DFT results

According to PET-OMat-S (machine-learned potential), InAl3N2P2 (space group P3m1) has a lowest zone-centre optic mode frequency (negative when imaginary) of 59.59 cm^-1.

According to MACE-MPA-0 (machine-learned potential), IrRuNiSi3 (space group Pm) has a lowest zone-centre optic mode frequency (negative when imaginary) of 66.15 cm^-1.

According to MACE-MPA-0 (machine-learned potential), Ir3AlB (space group R-3m) has a lowest zone-centre optic mode frequency (negative when imaginary) of 26.32 cm^-1.

According to SevenNet-l3i5 (machine-learned potential), ScNi6Bi (space group P4/mmm) has a lowest zone-centre optic mode frequency (negative when imaginary) of 76.15 cm^-1.

At the PBEsol level, wurtzite CdO shows a lowest zone-centre optic mode frequency (negative when imaginary) of 54.49 cm^-1.

According to PET-OMat-S (machine-learned potential), BaZn2Si (space group P63/mmc) has a lowest zone-centre optic mode frequency (negative when imaginary) of 30.52 cm^-1.

According to SevenNet-0 (machine-learned potential), CrVTiN3 (space group P3m1) (remark: not the ground state) has a lowest zone-centre optic mode frequency (negative when imaginary) of -32.12 cm^-1.

At the Stillinger-Weber (force field) level, Hg3CdSe2Te2 (space group R3m) shows a lowest zone-centre optic mode frequency (negative when imaginary) of 29.06 cm^-1.